Computed values

r2SCAN+rVV10 with HSE06 band edges gives cubic Au(100) on a tetragonal BiOCl(001) substrate (remark: this method failed a lab check: a barrier's change between two metals on one substrate) a Φ_Bn of -0.127 eV and a Φ_Bp of 3.49 eV.

r2SCAN+rVV10 with HSE06 band edges gives tetragonal TiAl3(101) on a cubic BaSe(100) substrate (remark: this method failed a lab check: a barrier's change between two metals on one substrate) a Φ_Bn of 0.310 eV and a Φ_Bp of 2.36 eV.

r2SCAN with hybrid band edges predicts that amorphous Al0.9Nb0.1O1.6 on top of GaN (remark: a learned potential made the glass; this method failed a lab check: barrier for electrons) has a conduction band offset (Al0.9Nb0.1O1.6 minus GaN) of 2.44 eV.

r2SCAN+rVV10 with HSE06 band edges gives cubic HoAs(100) on a cubic CaS(100) substrate (remark: this method failed a lab check: a barrier's change between two metals on one substrate; 4f levels left out) a Φ_Bn of 1.03 eV and a Φ_Bp of 2.36 eV.